SevenNet-0 (machine-learned potential) gives a tellurium-on-sulfur substitution (Te_S) (7-fold site) in orthorhombic Na2PtS2 [No. 36] (1 in 12) a substitution energy E_sub of 0.68 eV.
rVV10 predicts that a sheet of trigonal Co2NiTe6 [No. 162] (1 layer) has a cleavage energy E_cl of 0.72 J/m2.
PBEsol gives a palladium-on-yttrium substitution (Pd_Y) (8-fold site) in hexagonal Y5Si3 [No. 193] (5% Pd) (remark: doubtful: this method may have relaxed the cell to another structure than the given one) an electronic DOS in a window of about ±0.4 eV centered on the Fermi energy of 0.674 states/eV per atom.
r²SCAN+D4 gives a gold-on-zinc substitution (Au_Zn) (site 2 of 2) in rhombohedral Mg4Zn3O7 [No. 166] (11.1% Au) a total magnetization of the cell of 1 μB and a largest atomic spin magnetic moment of 0.469 μB.
r²SCAN-L gives monoclinic Y3Ag3Ga8 [No. 12] an electronic DOS in a window of about ±0.4 eV centered on the Fermi energy of 0.286 states/eV per atom.
r2SCAN predicts that an indium-on-scandium substitution (In_Sc) in trigonal RbScGeBr6 [No. 149] (1 in 6) has a substitution energy E_sub of 3.90 eV.
PBEsol predicts that Pt8Ag [P-31m] has a bulk modulus B_0 of 267 GPa.
HSE06 predicts that Co4NiCu [P3m1] has a calculated band-gap energy of 0.00 eV.